First-principles data

PBEsol run on Si3C2Ge (Pmm2), neutral Si vacancy (site 2 of 4), 24-atom cell finished: max. displacement of host atoms = 0.410 angstrom
PBEsol run on Nb2InScO8 (P2), neutral indium self-interstitial (In_i), 24-atom host supercell finished: max. displacement of host atoms = 2.379 angstrom
PBEsol run on ZnO (F-43m), neutral lithium in an interstitial position (Li_i), 32-atom host supercell finished: max. displacement of host atoms = 0.144 angstrom
rev-vdW-DF2 run on 2H-WS2 (P63/mmc), neutral tungsten self-interstitial (W_i), 24-atom host supercell finished: max. displacement of host atoms = 0.972 angstrom